Calculated properties

compound, space group, functional, result
CaPdZn, C2/m, r2SCAN, CIELAB lightness 85; color coordinate a* -1; CIE b* 10; chroma in the CIE L*a*b* colour space 10
K3CeU3S8, R-3m, HSE06, computed band gap 0.13 eV
LiMgAuS2, Pccm, r2SCAN, dNN(Au–S) 2.31 angstrom; dNN(Mg–S) 2.50 angstrom; dNN(Li–S) 2.66 angstrom
Nb3Mo3B4, Amm2, r2SCAN, Im ε_inter at ħω = 0.5 eV 66; Im ε_inter at ħω = 0.75 eV 57; Im ε_inter at ħω = 1 eV 42; Im ε_inter at ħω = 1.25 eV 33; Im ε_inter at ħω = 1.5 eV 30; Im ε_inter at ħω = 2 eV 25
Sr2MgPt2In3, Cm, r2SCAN, DOS at EF 0.40 per eV per atom
SnSb6Te10, R-3m, r2SCAN+rVV10 shifted to the HSE06 gap, n(0) 6.40; ion-clamped dielectric constant 40.9; RI at 589 nm 4.74; birefringence in the long-wavelength limit 0.548; 589 nm birefringence 0.861; optical absorption edge at 1 μm⁻¹ (direct transitions only) 0.54 eV
Sr2CrPaS6, P21/c, r2SCAN, magnitude of the Cr spin magnetic moment with spin-orbit coupling 2.71 μ_B
Sr4Ag3Sn, Pmm2, r2SCAN, bulk modulus K 31 GPa
Zr3TaSi2, Fmm2, r2SCAN, Zr 4d orbital occupancy per atom 3.2; DOS-weighted average of E − EF over occupied Zr 4d states -1.89 eV; Ta 5d orbital occupancy per atom 4.0; DOS-weighted average of E − EF over occupied Ta 5d states -1.85 eV; Si 3p orbital occupancy per atom 3.0; DOS-weighted average of E − EF over occupied Si 3p states -3.37 eV
Y2MgSn2, Immm, r2SCAN, magnitude of the Y spin magnetic moment with spin-orbit coupling 0.23 μ_B; total spin magnetic moment with spin-orbit coupling 1.19 μB per formula unit
VFe4Co, P4/mmm, r2SCAN, maximum ρλ over the transport axes 12.8 ×10⁻¹⁶ Ω m²; spin polarisation of the current 38 %
TlPuO(AsO4), C2/c, r2SCAN, magnitude of the Pu spin magnetic moment with spin-orbit coupling 3.32 μ_B; total spin magnetic moment with spin-orbit coupling 3.86 μB per formula unit